MgZnO2, Pmc2₁ phase, with 6.25% of Mg replaced by Mo (1.3 × 10^21 cm^-3), ordered alloy, periodic array of neutral dopants, at the undoped r2SCAN lattice, site symmetry 1, no spin-orbit coupling | HSE06 on r2SCAN geometries (remark: this method missed its lab check; another form is close in energy, and other methods may prefer it) | theoretical change in the gap between the host-like VBM and CBM on doping -0.127 eV
magnesium aluminium oxide spinel (No. 227), substitutional carbon on the oxygen site (CO) | r2SCAN meta-GGA (remark: the spin is unsure) | unpaired-spin count for q = +6 0.0
RuSi (ruthenium monosilicide) (No. 221), solute Ca atoms, chemical-potential range limited by precipitation of the pure elements or by vacancies forming spontaneously, without other compounds as competing phases | RPBE on r2SCAN geometries (remark: the same calculation in r2SCAN missed its lab check; may not be converged with the cell's size; this route is in doubt) | activation energy for Ru-vacancy-mediated diffusion at equilibrium under Ru-rich conditions, referenced to the most stable site 6.16 eV | equilibrium activation energy Q for diffusion via Si vacancies in the Ru-rich limit, measured from its lowest-energy site 2.32 eV | equilibrium activation energy Q for diffusion via Ru vacancies in the Si-rich limit, measured from its lowest-energy site 4.74 eV | activation energy for Si-vacancy-mediated diffusion at equilibrium under Si-rich conditions, referenced to the most stable site 2.79 eV
the reaction AlH3(N(CH3)3)* → AlH2(N(CH3)3)* + H* on Al-terminated RuAl(100) precovered with 7.4 CO per nm², 1.07 nm² cell | harmonic transition-state theory on r2SCAN+rVV10//rev-vdW-DF2 (remark: the same calculation in rev-vdW-DF2 missed its lab check on clean surfaces' barriers; may be too fast, as any rise to the separated fragments isn't counted) | log10 of the forward rate constant in s⁻¹ at 200 °C 1.8 | log10 of the forward rate constant in s⁻¹ at 300 °C 3.8 | log10 of the forward rate constant in s⁻¹ at 400 °C 5.3 | log10 of the reactive sticking probability at 300 °C, assuming no blocking by the layer 0.0
α-cristobalite SiO2(101) surface with 4.9 single silanols/nm², etch step H(g) → H (on the site's own Si), with the surface's Si-C parted (the first reaction of H• near the Si-O back bond of (*CH2)2(*O)SiF; CH2 in place of two of the site's O neighbours), cell area 1.63 nm² | transition-state theory on HSE06-D3(BJ)//r2SCAN+rVV10 (remark: this method missed its lab check on barriers; another bond may react more easily; semilocal DFT tends to lower or remove radicals' barriers) | log10 reaction rate (s⁻¹ per free site, from gas, 1 Torr, 25 °C) -9.1 | log10 reaction rate (s⁻¹ per free site, from gas, 1 Torr, 250 °C) -3.1 | log10 reaction rate (s⁻¹ per free site, from gas, 1 Torr, 600 °C) 0.0
α-quartz GeO2 (P3121), interstitial Ar | r2SCAN with HSE06 band edges (remark: the carriers may be the host's own; a lower state may be missing; the guest may have taken a host atom's site; the host's gap may be too narrow; the carriers probably lie mostly on the host's atoms) | transition level ε(0/+2) measured from the VBM 1.31 eV | transition level ε(0/+2) measured down from the CBM 4.18 eV
amorphous InGaZnO_x (In/Ga/Zn molar ratio 3/2/1), O atom (of a hydroxyl; neighbours Ga at 1.93 Å (which has 5 O), In at 2.23 Å (6 O); H at 0.987 Å; 0.99 Å from the defect) at interstitial H (charge +1; as a hydroxyl; nearest metals Ga at 2.4 Å, In at 2.6 Å, Ga at 2.7 Å, Ga at 3.1 Å and Ga at 3.2 Å) | HSE06 ΔSCF on r2SCAN geometries (remark: a learned potential made the glass; includes a lasting rearrangement of the glass; without the cell's charged background, about 0.2 eV higher per unit of positive charge) | O 1s BE shift vs. mean O BE of the defect-free film 1.34 eV
(0001)-oriented β-Si3N4 covered by NH2 and NH species at respective areal densities of 6.0 and 6.0 per nm², etch step (*N)SiF3 + PF3(g) → *N(PF2) + SiF4(g) (PF3 breaking the last Si-N back bond; once the site has reacted with 2 HF), cell area 1.50 nm² | r2SCAN+rVV10 (remark: not checked against measurements; a better way to the gas may need less) | E_des of the gaseous product 0.31 eV
TiO2-terminated (001) face of tetragonal SrTiO3, bare to begin with, after each of 9.9 O per nm² is replaced by 2 F, 1.21 nm² supercell | r2SCAN+rVV10 (remark: a rebuilt layer, which a real surface needn't reach; from a provisional projection; the slab may be too thin) | pre-modification ⟨ICOHP(Sr–O)⟩ over unbroken backbonds of outward-displaced surface Sr coordinated by 5 added F -0.60 eV | bond-averaged ICOHP after modification between a lifted surface Sr bound to 5 added F and the O neighbours to which it is still back-bonded -0.15 eV
HfSiO4 (hafnium(IV) silicate) (No. 141), substitutional lanthanum on the hafnium site (LaHf), N↑ − N↓ equivalent to 2 μB at q = +1 and 1 μB at q = 0 | r2SCAN meta-GGA (remark: less sure for a partly filled level; one charge would lose its carrier to a band; depends on the cell's size) | mass-weighted structural difference ΔQ = (Σ mi ΔR_i²)^½ between charge states +1 and 0 0.44 amu^½ Å | maximum displacement of any atom between the q = +1 and q = 0 geometries 0.01 Å
SiH3N(CH3)2 on (CH3)3CN-precovered (2.4 nm⁻²) Si-terminated tetragonal MoSi2(112), supercell area of 1.65 nm² | r2SCAN+rVV10//rev-vdW-DF2 (remark: the same calculation in rev-vdW-DF2 missed its lab check on clean surfaces; the clean surface's cell may differ in width; it binds differently on the clean surface) | ΔE_ads relative to the clean surface (positive = weaker adsorption) 0.99 eV
C (carbon) (No. 227), decohesion between adjacent (311) planes, cut between atomic planes 0.80 Å apart, reconstructed in a cell of 4.36 × 5.03 Å at 107° | r2SCAN meta-GGA (remark: not checked against measurements) | relaxed W_sep (two-surface total, lowest-energy r2SCAN geometry found) 9.42 J m-2
dissociation of adsorbed Ir(CH2CHCH2)(CO)3 to adsorbed Ir(CH2CHCH2)(CO)2 and CO on the Ir(111) surface with CH2CHCH2 preadsorbed at a coverage of 3.1 nm⁻², supercell area of 1.61 nm² | rev-vdW-DF2 (remark: this method missed its lab check on clean surfaces' barriers) | transition-state energy relative to the gas-phase reactant -2.93 eV
1L AlGaSe3 (α-In2Se3 prototype, bottom→top Se-Al-Se-Ga-Se), vs. polar structure (tetrahedral metal below), oppositely polarized structure, lattice relaxed separately | DFT (PBEsol) (remark: not checked against measurements) | energy relative to the polar phase -391.78 meV per 5-atom cell
Mg-doped polar orthorhombic Hf0.25Zr0.75O2 (Pca2₁) with Mg on 6.25% of cation sites and charge-compensating vacancies on 3.12% of O sites, 0 GPa, one Zr23Hf7Mg2O62 quasirandom supercell, spatially uniform +P to −P switching, cross-plane oxygen motion through Pbcm | HSE06 on r2SCAN+rVV10 geometries (remark: not checked against measurements) | polarization reversal barrier 173.0 meV per formula unit
adsorbed SiH2CH3 on CoSi(100) (mixed Co/Si termination, Co precoverage 20.5 nm⁻²), supercell area of 1.17 nm² | rev-vdW-DF2 (remark: an adsorbed state may be short-lived) | d(Si_ads–Co_surf), shortest 2.28 Å | d(H_ads–Co_surf), shortest 1.57 Å | d_C–H of the adsorbed species 1.10 Å | d_C–Si of the adsorbed species 1.88 Å | longest Si-H bond length in the adsorbate 1.78 Å
bare Ru(0001), band of the in-plane vibration of H bonded to three Ru (the lower in wavenumber of 2 such; 2 modes per cell) at the reacting site after the step SiH2* → SiH* + H* (earlier: SiH4 dissociates at its bond to H, then the fragment gives H to the face), 1.0 nm² cell | r2SCAN+rVV10 (remark: not checked against measurements; one H had left the Si atom beforehand, which the equation doesn't show; the product may have lower forms) | IR intensity per cell with the field normal to the surface 0.0 km/mol
hexagonal lanthanum sesquioxide, substitutional zirconium on the lanthanum site (ZrLa), charge 0, spin 1/2, about Cs symmetry, nucleus: Zr with 5 O at 2.06 to 2.17 Å, part of the defect and with the most spin | HSE06 hybrid DFT (remark: hardly checked against measurements for such a metal; this charge is never the stable one; much of the isotropic part may be the PAW potential's error; the isotropic part is numerically unsure by about 3 MHz; the orbital term is left out, and may be large; the isotropic part lacks core polarization) | ⁹¹Zr Fermi contact term A_iso -46.5 MHz
InGaZnO4 (indium gallium zinc oxide) (No. 10), substitutional hafnium on the indium site adjacent to fluorine at an interstitial site (Hf_In–F_i), with an ordered cation distribution, In sublattice site surrounded by 6 O at 2.19 Å on average, net spin moment 1 μB when the charge is +1 and 0 μB when it is 0, in a metastable geometry when it is 0 | r2SCAN meta-GGA (remark: from an extrapolated curve; such barriers missed their lab check, and real ones can be far lower) | Eb (Marcus), electron capture, q = +1 0.00 eV | ΔEb for hole capture, q = 0 (classical, from potential energy curves along the configuration coordinate) 0.16 eV | Marcus-theory energy barrier to hole capture, initial charge 0 0.18 eV
amorphous InGaZnO_x (In/Ga/Zn molar ratio 1/1/4), O atom (neighbours Ga at 1.96 Å (which has 4 O), Zn at 1.97 Å (4 O), Zn at 2.14 Å (4 O), Zn at 2.14 Å (4 O); 1.78 Å from the defect) at an O vacancy (charge +2; the missing O was bonded to 1 Ga and 3 Zn; nearest metals Ga at 1.8 Å, Zn at 2.0 Å, Zn at 2.3 Å, Zn at 2.5 Å and Ga at 2.9 Å) | r2SCAN with half a core hole (remark: such values missed their lab check; a learned potential made the glass) | E_onset(with defect) − E_onset(without defect) for the same atom's O K-edge absorption 0.18 eV | shift in the center of gravity of the O K-edge absorption relative to the same atom without the defect -0.29 eV
gaseous InHI, name: hydridoiodoindium | G0W0@ωB97X-D3(BJ)//ωB97X-D3(BJ) (remark: not checked against measurements) | binding energy of occupied level 1 counted down from the HOMO, degenerate levels counted once 8.1 eV | binding energy of occupied level 2 counted down from the HOMO, degenerate levels counted once 9.7 eV | binding energy of occupied level 3 counted down from the HOMO, degenerate levels counted once 9.8 eV | binding energy of occupied level 4 counted down from the HOMO, degenerate levels counted once 10.4 eV | binding energy of occupied level 5 counted down from the HOMO, degenerate levels counted once 11.1 eV | binding energy of occupied level 6 counted down from the HOMO, degenerate levels counted once 13.4 eV
H_O (one H on an O site) in amorphous In-Sn-Zn oxide with In:Sn:Zn = 4:1:1 | HISS (remark: a learned potential made the glass; not checked against measurements; some of its traps are shallow in r2SCAN, and may ionise in a larger cell; leaves out sites that trap nothing; at some sites another trap is over 1 eV lower) | standard deviation over sites of the Fermi level at which charge states +1 and -1 have equal formation energy 0.35 eV | site-to-site variation (standard deviation) of the +1/-1 level, after any energetically favorable hop at each charge 0.30 eV
wurtzite GaN (P63mc), B on Ga's site next to a vacancy of N, charge +3, Cs symmetry, local vibrational mode: the highest of 9 | r2SCAN meta-GGA | ω_harm 948 cm^-1 | harmonic vibrational frequency with the defect's ¹¹B replaced by ¹⁰B 980 cm^-1
a single Fe adatom at a close-packed step of W(110) | transition-state theory on RPBE with r2SCAN+rVV10's prefactor (remark: the same calculation in r2SCAN+rVV10 missed its lab check on barriers) | terrace diffusion hop rate per path at 25 °C 3200 s⁻¹ | terrace diffusion hop rate per path at 100 °C 180000 s⁻¹ | terrace diffusion hop rate per path at 250 °C 1.7e+07 s⁻¹ | terrace diffusion hop rate per path at 400 °C 2.2e+08 s⁻¹
HfZrO4 (Pc), N on O's site next to Ti on Hf's site, polar orthorhombic phase, Hf and Zr in alternate (001) planes, charge 0, spin 1/2, on the O site with 2 Hf and 1 Zr at a mean 2.11 Å, about C1 symmetry, nucleus: O with 2 Zr at 2.03 to 2.15 Å and 1 Hf at 2.14 Å, 2.88 Å from the atom with the most spin | HSE06 hybrid DFT (remark: this charge is never the stable one) | p-projected spin magnetization within the atom's PAW sphere 0.014 electrons
F-passivated 2×1 Si(100) surface with each dimer atom capped by a single F, one impact of a neutral 35 eV Ar atom, θin = 0°, aimed 0.1 Å from the topmost atom, here F, along a line 0.11 Å from F 1.5 Å above the top and 0.60 Å from Si in the top level, surface at 0 K | r2SCAN molecular dynamics (remark: one trajectory, not a mean) | kinetic energy of all atoms neither sputtered nor reflected at the end of the run (536 fs) 6.43 eV | final ΔE_pot (t = 536 fs) 14.32 eV | cumulative energy removed by heat-bath damping at the end of the run (t = 536 fs) 13.97 eV
O vacancy holding one H in amorphous In-Nb oxide (In:Nb = 5:1), averaged over sites | HSE06 + transition-state theory with r2SCAN prefactors (remark: a learned potential made the glass; not checked against measurements) | log10 hopping rate [s⁻¹], metal-bound H to OH, lowest-Ea hop, charge state +1, 100 °C -2.8 | log10 hopping rate [s⁻¹], metal-bound H to OH, lowest-Ea hop, charge state +1, 250 °C 1.8 | log10 hopping rate [s⁻¹], metal-bound H to OH, lowest-Ea hop, charge state +1, 400 °C 4.5
nitrogen vacancy (V_N) in the vicinity of the Al2O3/Al0.25Ga0.75N(0001) interface, distance from interface 1 1.5 Å, within Al0.25Ga0.75N, (0001) Ga-face in contact with Al2O3 | HISS (remark: one site in one model; the defect moves or rebonds away from this site; a lower state of another sort isn't counted; the same calculation in HSE06 missed its lab check) | ε(+3/+1) − E_VBM, Al0.25Ga0.75N 2.09 eV
a single Au adatom on Ti(0001) under 3% of biaxial tension | transition-state theory on RPBE with PBEsol's prefactor (remark: not checked against measurements; only a scale, as the barrier is under 3 kT) | hop frequency per pathway in the easiest direction at 250 °C 1.3e+11 s⁻¹ | hop frequency per pathway in the easiest direction at 400 °C 2.3e+11 s⁻¹
GaN (P63mc) with Zr on 6.25% of the Ga sites (2.7×10²¹ cm⁻³), periodic array of neutral dopants, at the undoped r2SCAN lattice, no spin-orbit coupling | r2SCAN meta-GGA (remark: the same calculation in HSE06 missed its lab check; dopant states pin the Fermi level, so the carrier count is an estimate) | theoretical change in the gap between the host-like VBM and CBM on doping 0.094 eV
gas-phase protolysis RuCp2 + CH3SH → Ru(CH3S)Cp + CpH | r2SCAN-D4//ωB97X-D3(BJ) (remark: the same calculation in ωB97M-V missed its lab check on activation energies; the saddle lies below the separated products; part of the path wasn't followed, so the barrier may be higher) | ΔH‡ (298 K, singlet path, vs. separated reactants) 128.8 kJ/mol
AlAs (aluminium arsenide) (No. 216), tensile axis ∥ [211], all other σij = 0 | r2SCAN meta-GGA | smallest aluminum–arsenic separation at maximum stress between atoms that were neighbours at zero strain 2.45 Å | largest separation of initially neighbouring aluminum and arsenic atoms at the highest stress reached 2.86 Å